First-principles data

PBEsol predicts that NiAs-type PtSn (P63/mmc) (-3.6% biaxial strain in the (0001) plane) has a strain along the (0001) plane normal of 2.968 %.
PBEsol gives ScGaN2 (P3m1) (+1.5% biaxial strain in the (0001) plane) a strain along the (0001) plane normal of -2.018 %.
r²SCAN gives rhombohedral C1 N1 Na1 O1 (R3m) ((0001)-plane biaxial strain: +2.4%) a strain along the (0001) plane normal of -1.145 %.
PBEsol predicts that AlB2-type YB2 (P6/mmm) (-3.6% biaxial strain in the (0001) plane) has a strain along the (0001) plane normal of 1.980 %.
PBEsol gives rhombohedral Al1 As2 B1 (R3m) ((0001)-plane biaxial strain: +1.6%) a strain along the (0001) plane normal of -0.616 %.
PBEsol predicts that InAlPAs (P3m1) (-0.75% biaxial strain in the (0001) plane) has a strain along the (0001) plane normal of 0.393 %.
PBEsol predicts that rhombohedral C2 Hf1 Si1 (R3m) ((0001)-plane biaxial strain: -0.5%) has a strain along the (0001) plane normal of 0.266 %.
PBEsol predicts that 2H-AlN ((0001)-plane biaxial strain: -2%) has a strain along the (0001) plane normal of 1.136 %.